isolated system of one neutral cadmium atom and one neutral lanthanum atom, lowest electronic state found, relative to the separate atoms by scalar-relativistic r2SCAN (remark: not checked against measurements; r2SCAN's free La atom has a configuration that isn't the lowest in CCSD(T)) -> interaction potential at an internuclear distance of 3 Å -0.448 eV
Si-site-doped SiGe (F-43m) with 8.7×10²⁰ Al atoms per cm³ (3.7% of that sublattice), ordered alloy, periodic array of neutral dopants, at the undoped r2SCAN lattice, no spin-orbit coupling by r²SCAN (remark: not checked against measurements) -> L-valley energy relative to the conduction band minimum in the undoped host 0.421 eV, Δ(EL − Ec) of the L conduction valley on doping 0.012 eV
gas-phase dissociation Rh(MeCp)(C4H6) → Rh(MeCp) + 1,3-C4H6, ligand: butadiene by B2GP-PLYP-D3(BJ)//ωB97X-D3(BJ) (remark: not checked against measurements) -> dissociation energy at 0 K 3.84 eV
In-Ga-Zn oxide (amorphous, 3:2:1 metal atomic ratio), Zn atom (neighbours O at 1.87, 1.91 and 2.06 Å; nearest metal Ga at 2.66 Å; 1.68 Å from the defect) at an O vacancy holding one H (charge 0; as H on metal; the missing O was bonded to 1 Ga and 3 Zn; nearest metals Zn at 1.7 Å, Ga at 1.8 Å, Zn at 2.0 Å, In at 3.2 Å and Ga at 3.5 Å) by HSE06 on r2SCAN geometries (remark: a learned potential made the glass; this form is never the stable one in HSE06) -> s-orbital spin population in the atom's PAW sphere 0.036 electrons, on-site p spin magnetisation within the PAW radius 0.050 electrons, d-orbital spin population in the atom's PAW sphere 0.018 electrons
wurtzite GaN [P63mc, hexagonal], iron interstitial, charge +1, spin 3/2, about C3v symmetry, nucleus: Ga with 4 N at 1.94 to 1.97 Å, 4.06 Å from the atom with the most spin, mean of 3 alike by PBEsol on HSE06 geometries (remark: the isotropic part lacks core polarization) -> A_iso(⁶⁹Ga) 13.9 MHz, Ga-69 dipolar hyperfine constant A_dip (A∥ = A_iso + 2A_dip) 1.12 MHz
clean rutile TiO2(110) surface, etch step Br2(g) → Br (on 1 O) + Br (on 1 Ti) (Br2 breaking its Br-Br bond), 1.15 nm² cell by RPBE//r2SCAN+rVV10 (remark: not checked against measurements; sensitive to the slab's thickness) -> activation barrier relative to the adsorbed state 0.88 eV, ETS relative to the separated reactants 1.14 eV, backward reaction barrier 0.51 eV, overall energy barrier (largest energy rise from any state to any later state) 1.14 eV
otherwise H-covered Si(110), band of the antisymmetric Si-H stretch of SiH3 bonded to Si (2 modes per cell) at the reacting site before the step Si2H5* → SiH* + SiH4(g) (at two bonded surface atoms (Si-Si2H5 and Si-H)), 1.3 nm² cell by GGA-PBEsol -> intensity-weighted ⟨ν̃_harm⟩ 2152 cm-1
layer of (100)-oriented o-Hf0.5Zr0.5O2 with an amorphous SiO2 underlayer, Hf atom (bonded to 7 O at 1.93 to 2.26 Å; 2.7 Å from the defect's centre; 1.3 Å into the orthorhombic Hf0.5Zr0.5O2 from the interface) at interstitial H (charge +1; 4.0 Å into the orthorhombic Hf0.5Zr0.5O2 from the interface) in a stack by PBEsol ΔSCF on HSE06 geometries (remark: atoms' shifts narrowly missed their lab check; one small model of the interface; the alloy is an ordered stand-in; the frozen core made Hf's shifts 21% too large in test molecules) -> Hf 4f core-level shift relative to the same atom in the defect-free structure 0.21 eV, Hf 4f chemical shift due to initial-state effects, relative to the same atom in the defect-free system 0.20 eV, Hf 4f ΔBE, final-state part (with defect minus without, same atom) 0.01 eV
a-InGaZnO4, O atom (neighbours Ga at 1.84 Å (which has 4 O), Zn at 1.89 Å (3 O), Zn at 2.03 Å (4 O); 3.07 Å from the defect) at interstitial H (charge 0; as H on metal; nearest metals Zn at 1.7 Å, Zn at 1.7 Å, Ga at 3.1 Å, Ga at 3.2 Å and Zn at 3.4 Å) by LAK on r2SCAN geometries (remark: a learned potential made the glass; the structure isn't a minimum in HSE06; this form is never the stable one in HSE06) -> A_iso(¹⁷O) -14.7 MHz, principal value of A(¹⁷O) with the smallest magnitude -0.2 MHz, ¹⁷O HFC tensor principal value of intermediate magnitude -0.4 MHz, ¹⁷O HFC tensor principal value of greatest magnitude -43.6 MHz
antipolar orthorhombic (Pbca) ZrO2 with La on 12.5% of the cation sites and compensating vacancies on 3.12% of the O sites, with the dopants filling adjacent cation planes in turn, normal to the polar phase's c axis, stress-free, Zr28La4O62 cell by HSE06 on r2SCAN+rVV10 geometries (remark: not checked against measurements; the antipolar phase is strongly distorted) -> theoretical Eg (counting any defect levels) 5.21 eV
ordered inverse spinel Zn2SnO4 [P4122, tetragonal], substitutional phosphorus on the zinc site, on the 4c site with 4 O neighbours at a mean 1.99 Å, with the pure elements as reservoirs by rev-vdW-DF2 with HSE06 band edges (remark: an unsure finite-size correction; not checked against measurements) -> formation energy ΔEf with the Fermi level at the center of the bandgap -2.48 eV, q minimizing the formation energy E_f(q) at EF = Eg/2 above the VBM 3 e
a-HfO2/a-In2O3 interface with a nearby oxygen vacancy, 0.7 Å into the amorphous HfO2 from interface 2, total charge +1, reaction: H in the O vacancy → the vacancy + H on a nearby anion by HSE06 + transition-state theory with a kT/h prefactor (remark: one path at one site in one model; may include a change elsewhere in the stack; not checked against measurements) -> log10(kf/s⁻¹) with zero-point energy correction at 125 °C -10.3, log10(kf/s⁻¹) with zero-point energy correction at 400 °C -0.6